DFT results

Crystal & Case & Theory & Remark & Binding energy E$_b$ of the tungsten 4f7/2 level with respect to the Fermi energy after calibration to one experimental line [eV] & ΔBE(W 4f7/2) vs. the substrate peak [eV] \\
\hline
bare W(110) & surface W atom (bonded to 10 W, and to 2 C of the adsorbate; 0.1 Å above the adsorbate-free surface's top heavy atom; one of 3 alike) beside intact adsorbed thiophene, coverage 0.88 per nm² & RPBE ΔSCF on r2SCAN+rVV10 geometries & its lab check passed, but had no case like this; at best metastable, as a reacted form is lower & 31.22 & -0.17 \\